DFT results

crystal, space group, functional, formation energy [eV per atom]
ordered Sn0.25Ge0.75C, "Pm, monoclinic", DFT-PBE, 0.61
ordered FeSe0.25Te0.75, "Amm2, orthorhombic", PBE+D3(BJ), -0.10
Y2AlSi2, "Immm, orthorhombic", DFT-PBEsol, -0.80
Cd6Mg5HgS6Te6, "P31m, trigonal", DFT-PBEsol, -0.65